Computed values

compound & space group & system & method & total spin magnetic moment of the cell [Bohr magnetons] & highest spin moment of any atom [Bohr magnetons] \\
\hline
rhombohedral La$_{3}$YO$_{6}$ & R-3 & Pb$_{Y}$ defect (site 1 of 2), 1 in 4 & DFT (PBEsol) & 1 & 0.194 \\